Formula; Space group; Functional; Remark; Result; experimental value
dysprosium sesquioxide (Dy2O3); P-3m1, No. 164; DFT-HSE06; 4f levels left out; "calculated Eg (direct) 5.95 eV; calculated band-gap energy (incl. SOC) 5.73 eV"; Dy2O3 (Ia-3): band gap 4.9 eV, band gap 5.0 eV
La4Co3O9; Pnma; r2SCAN+U; -; calculated Eg (direct) 2.45 eV; -
CuAlTeSe; I212121; DFT-HSE06; -; "calculated Eg (direct) 1.88 eV; calculated band-gap energy (incl. SOC) 1.74 eV; D_calc 4.98 g/cm³; energy above the lowest-energy combination of other phases 24 meV per atom"; -
CrGdTeO6; P-31c, No. 163; DFT-HSE06; -; calculated Eg (direct) 4.51 eV; -
Ge2Te3; P-31m, No. 162; DFT-HSE06; -; calculated Eg (direct) 0.90 eV; -
Cr4AlAgTe8; F-43m, No. 216; DFT-HSE06; -; calculated Eg (direct) 0.51 eV; -
MgSeO3; Pnma; DFT-HSE06; -; "calculated Eg (direct) 6.02 eV; calculated band-gap energy (incl. SOC) 5.67 eV; D_calc 4.41 g/cm³; energy above the lowest-energy combination of other phases 59 meV per atom"; -
Sn2ZnBeAs4; I-4, No. 82; DFT-HSE06; -; "calculated Eg (direct) 1.15 eV; calculated band-gap energy (incl. SOC) 1.03 eV"; -
Ga2CuAsTe2; I-4m2, No. 119; DFT-HSE06; -; "calculated Eg (direct) 0.86 eV; D_calc 5.68 g/cm³; energy above the lowest-energy combination of other phases 18 meV per atom"; -
seleninyl difluoride (SeOF2); Pca21, No. 29; DFT-HSE06; -; calculated Eg (direct) 5.50 eV; -
thortveitite-type erbium pyrosilicate; -; DFT-HSE06; 4f levels left out; "calculated Eg (direct) 6.59 eV; calculated band-gap energy (incl. SOC) 6.59 eV"; -
LiKSe; P4/nmm, No. 129; DFT-HSE06; -; "calculated Eg (direct) 3.56 eV; calculated band-gap energy (incl. SOC) 3.41 eV"; -